Within B3LYP-D4/C-PCM, the third transition state in the aqueous cleavage of the Si-Si bond of SiH(GeH3)2-SiH3 (a cluster model of SiGe) by HF2⁻ (3 further explicit waters, etchant at 1 mol/L, associative path; at this point: 2 H transfers) is found to have a length of the Si–Si bond to the leaving group of 4.013 angstrom and a modulus of the imaginary frequency ωi of 266 cm⁻¹.